{"compound": "Ge₂ZrHfO₆", "space_group": "Pmm2", "method": "GGA-PBEsol", "effective mass of electrons [m0]": 0.55}
{"compound": "YScB₂O₆", "space_group": "R3̄", "system": "+1% isotropic strain within the (0001) plane", "method": "r²SCAN", "effective mass of electrons [m0]": 1.65}
{"compound": "BaNiF₄ (barium nickel fluoride)", "space_group": "Cmc2₁", "system": "[100] axis strained uniaxially by -1.5%", "method": "LAK", "remark": "doubtful", "effective mass of electrons [m0]": 1.96}
{"compound": "NaInI₂O₆", "space_group": "Pc", "method": "GGA-PBEsol", "remark": "doubtful: the cell's symmetry or starting geometry may have kept it from a lower structure", "effective mass of electrons [m0]": 1.13}